Calculated properties

At the DFT-r2SCAN level, the (100) face of Heusler CeAu₂In (2 Au termination above CeIn) shows a work function of 4.54 eV.
According to DFT-r2SCAN, the (001) surface of Sr2AuGa7 (P4mm) (ending in Ga over 2 Ga and Au) has a work function of 4.14 eV.
At the DFT-r2SCAN level, the (31-3) surface of SnNb5Se8 (C2/m) (ending in Nb (out of NbSe2) over Se, Se, 2 Se (out of NbSe2) and SnNb3) shows a work function of 3.96 eV.
At the DFT-r2SCAN level, the (101) surface of CaPd2As2 (I4/mmm) (ending in Ca over Pd) shows a work function of 2.36 eV.
At the DFT-r2SCAN level, the (101) face of tetragonal Ti₂Cu₃ (I4/mmm, tetragonal) (a half-occupied layer of Cu termination above Cu and Cu) shows a work function of 4.26 eV.
At the DFT-r2SCAN level, the (100) face of orthorhombic YPdSi₂ (Pnma, orthorhombic) (a half-occupied layer of Pd termination above Y) shows a work function of 3.60 eV.
At the r2SCAN+rVV10 level, the (210) face of tetragonal Ba₂Sr₂Bi₂O (I4/mmm, tetragonal) (Ba₂Sr₂Bi₂O termination above Ba₂Sr₂Bi₂O) shows a work function of 2.89 eV.
At the DFT-r2SCAN level, the (110) face of orthorhombic TiRuO₄ (Cmmm, orthorhombic) (O termination above Ti) shows a work function of 6.10 eV.